Calculated properties

orthorhombic TaPd2 in Immm, No. 71, crystal structure from r²SCAN, cell edges a, b, c in order of increasing length; HSE06 hybrid DFT; Sharvin conductance per unit area through the (111) plane 0.869 ×10¹⁵ S/m²
orthorhombic NaBa2O in Cmme, No. 67, crystal structure from r2SCAN, cell edges a, c, b in order of increasing length; LAK (remark: without dispersion, so weakly bound layers or chains may lie too far apart); Sharvin conductance per unit area through the (001) plane 0.142 ×10¹⁵ S/m²; Sharvin conductance per unit area through the (100) plane 0.177 ×10¹⁵ S/m²; Sharvin conductance per unit area through the (010) plane 0.195 ×10¹⁵ S/m²; Sharvin conductance per unit area through the (110) plane 0.191 ×10¹⁵ S/m²; Sharvin conductance per unit area through the (101) plane 0.179 ×10¹⁵ S/m²; Sharvin conductance per unit area through the (011) plane 0.177 ×10¹⁵ S/m²
hexagonal Laves phase CaMg2, DFT-r2SCAN optimised crystal structure; r2SCAN meta-GGA; Sharvin conductance per unit area through the (0001) plane 0.426 ×10¹⁵ S/m²; Sharvin conductance per unit area through the (10-10) plane 0.416 ×10¹⁵ S/m²; Sharvin conductance per unit area through the (11-20) plane 0.436 ×10¹⁵ S/m²; Sharvin conductance per unit area through the (10-11) plane 0.438 ×10¹⁵ S/m²
CrB-type ScSi in Cmcm, No. 63; LAK (remark: not checked against measurements); Sharvin conductance per unit area through the (001) plane 0.818 ×10¹⁵ S/m²; Sharvin conductance per unit area through the (100) plane 0.260 ×10¹⁵ S/m²; Sharvin conductance per unit area through the (010) plane 0.327 ×10¹⁵ S/m²; Sharvin conductance per unit area through the (110) plane 0.278 ×10¹⁵ S/m²; Sharvin conductance per unit area through the (101) plane 0.630 ×10¹⁵ S/m²; Sharvin conductance per unit area through the (011) plane 0.772 ×10¹⁵ S/m²
Heusler LiAg2In, DFT-r2SCAN optimised crystal structure; LAK; Sharvin conductance per unit area through the (001) plane 0.803 ×10¹⁵ S/m²; Sharvin conductance per unit area through the (110) plane 0.775 ×10¹⁵ S/m²; Sharvin conductance per unit area through the (111) plane 0.803 ×10¹⁵ S/m²
orthorhombic SrIrIn2 in Cmcm, No. 63, crystal structure from r2SCAN, cell edges a, c, b in order of increasing length; r²SCAN+SOC; Sharvin conductance per unit area through the (111) plane 0.458 ×10¹⁵ S/m²
orthorhombic Rh2Sb in Pnma, No. 62, r2SCAN-optimized geometry with lattice parameters b < a < c; DFT (PBEsol); Sharvin conductance per unit area through the (111) plane 0.343 ×10¹⁵ S/m²
hexagonal InTaS2 in P-6m2, No. 187, DFT-r2SCAN optimised crystal structure; r2SCAN meta-GGA; Sharvin conductance per unit area through the (0001) plane 0.213 ×10¹⁵ S/m²; Sharvin conductance per unit area through the (10-10) plane 0.377 ×10¹⁵ S/m²; Sharvin conductance per unit area through the (11-20) plane 0.375 ×10¹⁵ S/m²; Sharvin conductance per unit area through the (10-11) plane 0.380 ×10¹⁵ S/m²
hexagonal Mg3Ir in P63/mmc, No. 194, DFT-r2SCAN optimised crystal structure; r²SCAN+SOC; Sharvin conductance per unit area through the (0001) plane 0.426 ×10¹⁵ S/m²; Sharvin conductance per unit area through the (10-10) plane 0.427 ×10¹⁵ S/m²; Sharvin conductance per unit area through the (11-20) plane 0.427 ×10¹⁵ S/m²; Sharvin conductance per unit area through the (10-11) plane 0.458 ×10¹⁵ S/m²
PtPb in P63/mmc, r2SCAN structure; HSE06 hybrid DFT; Sharvin conductance per unit area through the (0001) plane 0.537 ×10¹⁵ S/m²; Sharvin conductance per unit area through the (10-10) plane 0.819 ×10¹⁵ S/m²; Sharvin conductance per unit area through the (11-20) plane 0.809 ×10¹⁵ S/m²; Sharvin conductance per unit area through the (10-11) plane 0.723 ×10¹⁵ S/m²
hexagonal LaI in P63/mmc, No. 194, DFT-r2SCAN optimised crystal structure; HSE06 hybrid DFT (remark: the structure isn't fully relaxed; without dispersion, so weakly bound layers or chains may lie too far apart); Sharvin conductance per unit area through the (0001) plane 0.118 ×10¹⁵ S/m²; Sharvin conductance per unit area through the (10-10) plane 0.197 ×10¹⁵ S/m²; Sharvin conductance per unit area through the (11-20) plane 0.199 ×10¹⁵ S/m²; Sharvin conductance per unit area through the (10-11) plane 0.190 ×10¹⁵ S/m²
hexagonal YZnGa in P63/mmc, No. 194, DFT-r2SCAN optimised crystal structure; LAK; Sharvin conductance per unit area through the (0001) plane 0.254 ×10¹⁵ S/m²; Sharvin conductance per unit area through the (10-10) plane 0.377 ×10¹⁵ S/m²; Sharvin conductance per unit area through the (11-20) plane 0.389 ×10¹⁵ S/m²; Sharvin conductance per unit area through the (10-11) plane 0.383 ×10¹⁵ S/m²
LaNi in Cmcm, r2SCAN structure, axes a < c < b; r2SCAN meta-GGA; Sharvin conductance per unit area through the (111) plane 0.709 ×10¹⁵ S/m²
cubic Li2PtIn in F-43m, No. 216; RPBE (remark: not checked against measurements); Sharvin conductance per unit area through the (001) plane 0.781 ×10¹⁵ S/m²; Sharvin conductance per unit area through the (110) plane 0.743 ×10¹⁵ S/m²; Sharvin conductance per unit area through the (111) plane 0.752 ×10¹⁵ S/m²; ⟨G/A⟩ in the ballistic limit, averaged over all plane normals 0.757 ×10¹⁵ S/m²
orthorhombic CaPtIn in Pnma, No. 62, r2SCAN-optimized geometry with lattice parameters b < a < c; DFT (PBEsol); Sharvin conductance per unit area through the (001) plane 0.359 ×10¹⁵ S/m²; Sharvin conductance per unit area through the (100) plane 0.400 ×10¹⁵ S/m²; Sharvin conductance per unit area through the (010) plane 0.544 ×10¹⁵ S/m²; Sharvin conductance per unit area through the (110) plane 0.535 ×10¹⁵ S/m²; Sharvin conductance per unit area through the (101) plane 0.389 ×10¹⁵ S/m²; Sharvin conductance per unit area through the (011) plane 0.517 ×10¹⁵ S/m²
LiZnGe in P-6m2, r2SCAN structure; HSE06 hybrid DFT; Sharvin conductance per unit area through the (0001) plane 0.201 ×10¹⁵ S/m²; Sharvin conductance per unit area through the (10-10) plane 0.344 ×10¹⁵ S/m²; Sharvin conductance per unit area through the (11-20) plane 0.337 ×10¹⁵ S/m²; Sharvin conductance per unit area through the (10-11) plane 0.326 ×10¹⁵ S/m²
orthorhombic BaCuSn2 in Cmcm, No. 63, DFT-r2SCAN optimised structure, c_0 < a_0 < b_0; LAK; Sharvin conductance per unit area through the (001) plane 0.449 ×10¹⁵ S/m²; Sharvin conductance per unit area through the (100) plane 0.434 ×10¹⁵ S/m²; Sharvin conductance per unit area through the (010) plane 0.208 ×10¹⁵ S/m²; Sharvin conductance per unit area through the (110) plane 0.432 ×10¹⁵ S/m²; Sharvin conductance per unit area through the (101) plane 0.410 ×10¹⁵ S/m²; Sharvin conductance per unit area through the (011) plane 0.443 ×10¹⁵ S/m²
Ni3InN in Pm-3m, r2SCAN structure; LAK; Sharvin conductance per unit area through the (001) plane 0.346 ×10¹⁵ S/m²; Sharvin conductance per unit area through the (110) plane 0.359 ×10¹⁵ S/m²; Sharvin conductance per unit area through the (111) plane 0.369 ×10¹⁵ S/m²
orthorhombic La2InSi2 in Pbam, No. 55, DFT-r2SCAN optimised structure, c_0 < a_0 < b_0; r2SCAN meta-GGA; Sharvin conductance per unit area through the (001) plane 0.340 ×10¹⁵ S/m²; Sharvin conductance per unit area through the (100) plane 0.148 ×10¹⁵ S/m²; Sharvin conductance per unit area through the (010) plane 0.182 ×10¹⁵ S/m²; Sharvin conductance per unit area through the (110) plane 0.156 ×10¹⁵ S/m²; Sharvin conductance per unit area through the (101) plane 0.300 ×10¹⁵ S/m²; Sharvin conductance per unit area through the (011) plane 0.328 ×10¹⁵ S/m²
beta-MgPd3, DFT-r2SCAN optimised crystal structure; r2SCAN meta-GGA; Sharvin conductance per unit area through the (001) plane 0.875 ×10¹⁵ S/m²; Sharvin conductance per unit area through the (110) plane 0.922 ×10¹⁵ S/m²; Sharvin conductance per unit area through the (111) plane 0.929 ×10¹⁵ S/m²
B1 LaSe, DFT-r2SCAN optimised crystal structure; r2SCAN meta-GGA (remark: without dispersion, so weakly bound layers or chains may lie too far apart); Sharvin conductance per unit area through the (001) plane 0.586 ×10¹⁵ S/m²; Sharvin conductance per unit area through the (110) plane 0.615 ×10¹⁵ S/m²; Sharvin conductance per unit area through the (111) plane 0.626 ×10¹⁵ S/m²
AlB2-type TaB2, DFT-r2SCAN optimised crystal structure; HSE06 hybrid DFT; Sharvin conductance per unit area through the (0001) plane 1.32 ×10¹⁵ S/m²; Sharvin conductance per unit area through the (10-10) plane 1.29 ×10¹⁵ S/m²; Sharvin conductance per unit area through the (11-20) plane 1.31 ×10¹⁵ S/m²; Sharvin conductance per unit area through the (10-11) plane 1.30 ×10¹⁵ S/m²
hexagonal Mg3Au in P63/mmc, No. 194, DFT-r2SCAN optimised crystal structure; r2SCAN meta-GGA; Sharvin conductance per unit area through the (0001) plane 0.413 ×10¹⁵ S/m²; Sharvin conductance per unit area through the (10-10) plane 0.541 ×10¹⁵ S/m²; Sharvin conductance per unit area through the (11-20) plane 0.527 ×10¹⁵ S/m²; Sharvin conductance per unit area through the (10-11) plane 0.534 ×10¹⁵ S/m²
hexagonal ZrOsGe in P-62m, No. 189, DFT-r2SCAN optimised crystal structure; r2SCAN meta-GGA; Sharvin conductance per unit area through the (0001) plane 0.740 ×10¹⁵ S/m²; Sharvin conductance per unit area through the (10-10) plane 0.246 ×10¹⁵ S/m²; Sharvin conductance per unit area through the (11-20) plane 0.246 ×10¹⁵ S/m²; Sharvin conductance per unit area through the (10-11) plane 0.653 ×10¹⁵ S/m²
PtBi2 in Pbca, r2SCAN structure, axes a < b < c; HSE06 hybrid DFT (remark: without dispersion, so weakly bound layers or chains may lie too far apart); Sharvin conductance per unit area through the (111) plane 0.172 ×10¹⁵ S/m²
ζ′-Au5Sn, DFT-r2SCAN optimised crystal structure; DFT (PBEsol); Sharvin conductance per unit area through the (0001) plane 0.470 ×10¹⁵ S/m²; Sharvin conductance per unit area through the (10-10) plane 0.644 ×10¹⁵ S/m²; Sharvin conductance per unit area through the (11-20) plane 0.639 ×10¹⁵ S/m²; Sharvin conductance per unit area through the (10-11) plane 0.619 ×10¹⁵ S/m²
orthorhombic LuPtGe in Pnma, No. 62, r2SCAN-optimized geometry with lattice parameters b < a < c; HSE06 hybrid DFT; Sharvin conductance per unit area through the (001) plane 0.319 ×10¹⁵ S/m²; Sharvin conductance per unit area through the (100) plane 0.390 ×10¹⁵ S/m²; Sharvin conductance per unit area through the (010) plane 0.554 ×10¹⁵ S/m²; Sharvin conductance per unit area through the (110) plane 0.506 ×10¹⁵ S/m²; Sharvin conductance per unit area through the (101) plane 0.365 ×10¹⁵ S/m²; Sharvin conductance per unit area through the (011) plane 0.510 ×10¹⁵ S/m²
tetragonal V3B2 in P4/mbm, No. 127, DFT-r2SCAN optimised crystal structure; r2SCAN meta-GGA; Sharvin conductance per unit area through the (001) plane 0.695 ×10¹⁵ S/m²; Sharvin conductance per unit area through the (100) plane 0.494 ×10¹⁵ S/m²; Sharvin conductance per unit area through the (110) plane 0.482 ×10¹⁵ S/m²; Sharvin conductance per unit area through the (101) plane 0.635 ×10¹⁵ S/m²; Sharvin conductance per unit area through the (111) plane 0.597 ×10¹⁵ S/m²
orthorhombic ScPtSi in Pnma, No. 62, r2SCAN-optimized geometry with lattice parameters b < a < c; r²SCAN+SOC; Sharvin conductance per unit area through the (001) plane 0.236 ×10¹⁵ S/m²; Sharvin conductance per unit area through the (100) plane 0.299 ×10¹⁵ S/m²; Sharvin conductance per unit area through the (010) plane 0.596 ×10¹⁵ S/m²; Sharvin conductance per unit area through the (110) plane 0.521 ×10¹⁵ S/m²; Sharvin conductance per unit area through the (101) plane 0.280 ×10¹⁵ S/m²; Sharvin conductance per unit area through the (011) plane 0.534 ×10¹⁵ S/m²
orthorhombic LuNiC2 in Amm2, No. 38; TASK (remark: not checked against measurements; the lattice has imaginary phonons at 295 K in one or more functionals); Sharvin conductance per unit area through the (111) plane 0.437 ×10¹⁵ S/m²; ⟨G/A⟩ in the ballistic limit, averaged over all plane normals 0.362 ×10¹⁵ S/m²
BaPb in Cmcm, r2SCAN structure, axes c < a < b; r²SCAN+SOC; Sharvin conductance per unit area through the (001) plane 0.156 ×10¹⁵ S/m²; Sharvin conductance per unit area through the (100) plane 0.119 ×10¹⁵ S/m²; Sharvin conductance per unit area through the (010) plane 0.0569 ×10¹⁵ S/m²; Sharvin conductance per unit area through the (110) plane 0.114 ×10¹⁵ S/m²; Sharvin conductance per unit area through the (101) plane 0.145 ×10¹⁵ S/m²; Sharvin conductance per unit area through the (011) plane 0.148 ×10¹⁵ S/m²
Heusler Ni2HfAl in Fm-3m, No. 225, DFT-r2SCAN optimised crystal structure; r2SCAN meta-GGA; Sharvin conductance per unit area through the (001) plane 0.693 ×10¹⁵ S/m²; Sharvin conductance per unit area through the (110) plane 0.792 ×10¹⁵ S/m²; Sharvin conductance per unit area through the (111) plane 0.856 ×10¹⁵ S/m²